DFT results

r²SCAN+U run on La3MoO6 (R-3, #148) finished: conduction-band effective mass parallel to the ab plane = 2.8 m0, electron m* (∥ c) = 3.0 m0
r2SCAN run on Cs2SrPuO4 (P2/m) finished: electron effective mass at 9° from [10−1] = 1.8 m0, electron effective mass at 2° from [101] = 6.1 m0, m_e* along b = 6.4 m0
r²SCAN+rVV10 run on RbAs2Se4 (P-1, #2) finished: electron effective mass at 10° from [1−11] = 0.37 m0, electron effective mass at 15° from [110] = 0.71 m0, electron effective mass at 20° from [1−1−1] = 2.0 m0
r2SCAN run on Ce3AgGeS7 (P63, #173) finished: electron m* (∥ c) = 18 m0
r2SCAN run on Cs3Pb2P7O21 (P-1, #2) finished: effective electron mass along a direction 3° from [010] = 1.8 m0, m_e* at 15° from the (100) plane normal = 4.4 m0, electron effective mass m_e* at 9° from the (001) normal = 13 m0
r2SCAN run on ScMo2O7F (P2/c, #13) finished: electron effective mass at 12° from [10−1] = 0.84 m0, m_e* at 32° from the (100) plane normal = 1.2 m0
r2SCAN run on BaNbF6 (C2/m) finished: m_e* at 9° from the (100) plane normal = 7.2 m0, effective mass of electrons in the plane perpendicular to that direction = 9.3 m0
r²SCAN+rVV10 run on CsMnBi (P4/nmm) finished: conduction-band effective mass parallel to the ab plane = 0.33 m0, electron m* (∥ c) = 1.3 m0
r²SCAN+U run on ZnFeSi4O10 (P4/ncc, #130) finished: conduction-band effective mass parallel to the ab plane = 0.84 m0, electron m* (∥ c) = 0.90 m0
r²SCAN+rVV10 run on LiInBr4 (P-42c, #112) finished: conduction-band effective mass parallel to the ab plane = 0.48 m0, electron m* (∥ c) = 0.63 m0
r2SCAN run on Rb4ZnH6 (Cm, #8) finished: m_e* along b = 1.1 m0, m_e* at 11° from the (100) plane normal = 1.3 m0, conduction-band effective mass at 11° from the c axis = 2.2 m0
r²SCAN+rVV10 run on Y2OCl3 (C2/m, #12) finished: m_e* along b = 2.0 m0, effective electron mass at 2° to the a direction = 2.1 m0, electron effective mass m_e* at 2° from the (001) normal = 15 m0